First-principles data

Q: What does MS-PBEl give for Mg3ZnSeS2Te [No. 5] (remark: doubtful: it includes the strain energy of another functional's geometry)?
A: The relative energy vs. the Pmm2 ordering with 57% heteroatomic pairs is -2.815 meV atom⁻¹.

Q: What does LDA give for V2TiReS8 [No. 6] (remark: doubtful: it includes the strain energy of another functional's geometry)?
A: The relative energy vs. the Pmm2 ordering with 57% heteroatomic pairs is -3.330 meV atom⁻¹.